First-principles data

| Compound | Space group | System | Functional | Calculated energy gap [eV] |
|---|---|---|---|---|
| monoclinic ordered In0.25Al0.75P0.5Sb0.5 | Cm, #8 | -2% biaxial strain parallel to (001) | evGW@r²SCAN | 1.44 |